DFT results

Q: What does r²SCAN+rVV10 give for the ligand transfer F* + HCl → Cl* + HF, which hands Cl to a top Y atom (originally bonded to 3 O and 3 F) on fluorinated bixbyite Y2O3(111), with 3.1 F per nm² (1.94 nm² cell) (remark: the ligand ends on another atom)?
A: The Cl-Y distance in the product between the atoms that were meant to bond is 5.90 Å.